Calculated properties

gas-phase reaction SiH3CH3 → CH4 + SiH2
functional: r2SCAN+rVV10//PBE0-D3(BJ)
remark: not checked against measurements
reaction enthalpy at 298 K: 241.2 kJ/mol